Q: What does DFT-HSE06 give for a pair made of a substitutional B dopant and a lattice vacancy in Si-I (spin state with total moment 0 μB for defect charge +1 and 1 μB for defect charge 0) (remark: such energies were too low in their lab check)?
A: The E$_{em}$ for electron capture at q = +1 (vertical, if radiative) is 0.68 eV, the vertical photoionization energy for electron emission from charge state 0 is 1.07 eV, the vertical PL energy, valence band hole captured by the defect at q = 0 is 0.07 eV and the vertical valence-band-to-defect transition energy, initial charge +1 is 0.46 eV.

Task: estimate the DD-r2SCAN result for a vacancy of Si next to a vacancy of Si in 4H-SiC (P63mc) (on the quasi-cubic site of Si and the quasi-cubic site of Si, net spin 2 μB at charge 0 and 3 μB at charge -1) (remark: the same atoms are lower as another defect; the spin is unsure; may be a broken-symmetry spin state; such values missed their lab check).
Answer: E$_{em}$ for electron capture at q = 0 (vertical, if radiative) 1.24 eV, vertical photoionization energy for electron emission from charge state -1 2.09 eV, vertical PL energy, valence band hole captured by the defect at q = -1 1.42 eV and vertical valence-band-to-defect transition energy, initial charge 0 2.26 eV